Compound	Space group	Theory	Result
iron platinum	Pmma, #51	r²SCAN	plasma frequency 6.19 eV; rms Fermi velocity 6.31 ×10⁵ m/s; resistivity times mean free path 9.97 ×10⁻¹⁶ Ω m²; lowest plasma frequency 5.92 eV; highest plasma frequency 6.44 eV; resistivity times mean free path along best axis 7.36 ×10⁻¹⁶ Ω m²
PdAuBi₄	I4/mcm, #140	r2SCAN+rVV10	plasma frequency 4.32 eV; rms Fermi velocity 6.68 ×10⁵ m/s; resistivity times mean free path 18.6 ×10⁻¹⁶ Ω m²; lowest plasma frequency 4.29 eV; highest plasma frequency 4.36 eV; resistivity times mean free path along best axis 18.5 ×10⁻¹⁶ Ω m²
Sc3Sb2Te	P63/mmc	r2SCAN+rVV10	plasma frequency 2.78 eV; rms Fermi velocity 4.57 ×10⁵ m/s; resistivity times mean free path 29.7 ×10⁻¹⁶ Ω m²; lowest plasma frequency 1.09 eV; highest plasma frequency 3.31 eV; resistivity times mean free path along best axis 21.1 ×10⁻¹⁶ Ω m²
V₄Co₂N	Fd3̄m, #227	r²SCAN	plasma frequency 2.09 eV; rms Fermi velocity 1.62 ×10⁵ m/s; resistivity times mean free path 20.9 ×10⁻¹⁶ Ω m²; spin polarisation of current 0.0 %
Pt₃Cu₂Au	P3̄m1, #164	r²SCAN	plasma frequency 6.85 eV; rms Fermi velocity 7.86 ×10⁵ m/s; resistivity times mean free path 8.40 ×10⁻¹⁶ Ω m²; lowest plasma frequency 5.08 eV; highest plasma frequency 7.58 eV; resistivity times mean free path along best axis 6.89 ×10⁻¹⁶ Ω m²
Hf₄Ni₁₅Ga	P4/mmm, #123	r²SCAN	plasma frequency 1.87 eV; rms Fermi velocity 2.35 ×10⁵ m/s; resistivity times mean free path 48.3 ×10⁻¹⁶ Ω m²; lowest plasma frequency 1.10 eV; highest plasma frequency 2.16 eV; resistivity times mean free path along best axis 35.8 ×10⁻¹⁶ Ω m²
La2Ir4InSb3	P-4m2	r²SCAN	plasma frequency 3.39 eV; rms Fermi velocity 3.91 ×10⁵ m/s; resistivity times mean free path 18.4 ×10⁻¹⁶ Ω m²; lowest plasma frequency 2.68 eV; highest plasma frequency 3.70 eV; resistivity times mean free path along best axis 15.6 ×10⁻¹⁶ Ω m²
Ti₂PtGa	P4/mmm, #123	r²SCAN	plasma frequency 3.38 eV; rms Fermi velocity 3.05 ×10⁵ m/s; resistivity times mean free path 14.2 ×10⁻¹⁶ Ω m²; lowest plasma frequency 2.64 eV; highest plasma frequency 3.70 eV; resistivity times mean free path along best axis 11.9 ×10⁻¹⁶ Ω m²
Hf2ZrIrAg2Al3	Amm2	r²SCAN	plasma frequency 3.04 eV; rms Fermi velocity 3.34 ×10⁵ m/s; resistivity times mean free path 19.3 ×10⁻¹⁶ Ω m²; lowest plasma frequency 2.70 eV; highest plasma frequency 3.62 eV; resistivity times mean free path along best axis 14.8 ×10⁻¹⁶ Ω m²
Li₃Pb	Fm3̄m, #225	r²SCAN	plasma frequency 5.91 eV; rms Fermi velocity 8.91 ×10⁵ m/s; resistivity times mean free path 12.7 ×10⁻¹⁶ Ω m²
Cu₂TiSb	P4/mmm, #123	r²SCAN	plasma frequency 4.32 eV; rms Fermi velocity 5.08 ×10⁵ m/s; resistivity times mean free path 13.9 ×10⁻¹⁶ Ω m²; lowest plasma frequency 3.64 eV; highest plasma frequency 4.62 eV; resistivity times mean free path along best axis 12.0 ×10⁻¹⁶ Ω m²
copper(I) hexafluoroarsenate	Fm3̄m, #225	r²SCAN	plasma frequency 0.66 eV; rms Fermi velocity 1.51 ×10⁵ m/s; resistivity times mean free path 245 ×10⁻¹⁶ Ω m²
V8Ga2P	C2/m	r²SCAN	plasma frequency 1.85 eV; rms Fermi velocity 1.57 ×10⁵ m/s; resistivity times mean free path 24.2 ×10⁻¹⁶ Ω m²; lowest plasma frequency 1.20 eV; highest plasma frequency 2.37 eV; resistivity times mean free path along best axis 15.1 ×10⁻¹⁶ Ω m²
Au4InBiSb2	I4/mmm	r²SCAN	plasma frequency 7.95 eV; rms Fermi velocity 11.8 ×10⁵ m/s; resistivity times mean free path 9.58 ×10⁻¹⁶ Ω m²; lowest plasma frequency 7.52 eV; highest plasma frequency 8.16 eV; resistivity times mean free path along best axis 9.12 ×10⁻¹⁶ Ω m²
SrAgAu₂Al₂	P3̄m1, #164	r²SCAN	plasma frequency 5.29 eV; rms Fermi velocity 9.43 ×10⁵ m/s; resistivity times mean free path 18.0 ×10⁻¹⁶ Ω m²; lowest plasma frequency 1.49 eV; highest plasma frequency 6.40 eV; resistivity times mean free path along best axis 12.5 ×10⁻¹⁶ Ω m²
La₃Pd₄Sn₇	C2/m, #12	r²SCAN	plasma frequency 3.43 eV; rms Fermi velocity 4.61 ×10⁵ m/s; resistivity times mean free path 20.6 ×10⁻¹⁶ Ω m²; lowest plasma frequency 2.88 eV; highest plasma frequency 3.67 eV; resistivity times mean free path along best axis 17.6 ×10⁻¹⁶ Ω m²
Nb₄InC₂Bi	P6̄m2, #187	r²SCAN	plasma frequency 4.26 eV; rms Fermi velocity 5.11 ×10⁵ m/s; resistivity times mean free path 15.0 ×10⁻¹⁶ Ω m²; lowest plasma frequency 2.57 eV; highest plasma frequency 4.90 eV; resistivity times mean free path along best axis 11.7 ×10⁻¹⁶ Ω m²
NiPd₈Cu₂	C2/m, #12	r²SCAN	plasma frequency 4.18 eV; rms Fermi velocity 3.21 ×10⁵ m/s; resistivity times mean free path 12.4 ×10⁻¹⁶ Ω m²; lowest plasma frequency 3.81 eV; highest plasma frequency 4.45 eV; resistivity times mean free path along best axis 10.9 ×10⁻¹⁶ Ω m²
KMnHfS₃	Cmcm, #63	r²SCAN	plasma frequency 2.18 eV; rms Fermi velocity 4.41 ×10⁵ m/s; resistivity times mean free path 47.7 ×10⁻¹⁶ Ω m²; lowest plasma frequency 0.29 eV; highest plasma frequency 3.11 eV; resistivity times mean free path along best axis 24.8 ×10⁻¹⁶ Ω m²
Ti₅Rh	Cmmm, #65	r²SCAN	plasma frequency 2.70 eV; rms Fermi velocity 2.24 ×10⁵ m/s; resistivity times mean free path 17.0 ×10⁻¹⁶ Ω m²; lowest plasma frequency 2.52 eV; highest plasma frequency 2.99 eV; resistivity times mean free path along best axis 14.1 ×10⁻¹⁶ Ω m²
LaRh₄Zn₈	I4/mmm, #139	r²SCAN	plasma frequency 4.28 eV; rms Fermi velocity 5.45 ×10⁵ m/s; resistivity times mean free path 16.3 ×10⁻¹⁶ Ω m²; lowest plasma frequency 2.88 eV; highest plasma frequency 4.83 eV; resistivity times mean free path along best axis 13.2 ×10⁻¹⁶ Ω m²
Zr₃Pd₂Zn	P4mm, #99	r²SCAN	plasma frequency 3.06 eV; rms Fermi velocity 3.36 ×10⁵ m/s; resistivity times mean free path 19.8 ×10⁻¹⁶ Ω m²; lowest plasma frequency 2.38 eV; highest plasma frequency 3.35 eV; resistivity times mean free path along best axis 16.5 ×10⁻¹⁶ Ω m²
HfZrS	C2/m, #12	r²SCAN	plasma frequency 3.14 eV; rms Fermi velocity 5.32 ×10⁵ m/s; resistivity times mean free path 28.9 ×10⁻¹⁶ Ω m²; lowest plasma frequency 2.65 eV; highest plasma frequency 3.93 eV; resistivity times mean free path along best axis 20.7 ×10⁻¹⁶ Ω m²
LaAu₂Ga₃	P6/mmm, #191	r²SCAN	plasma frequency 6.19 eV; rms Fermi velocity 9.88 ×10⁵ m/s; resistivity times mean free path 13.1 ×10⁻¹⁶ Ω m²; lowest plasma frequency 6.14 eV; highest plasma frequency 6.30 eV; resistivity times mean free path along best axis 12.8 ×10⁻¹⁶ Ω m²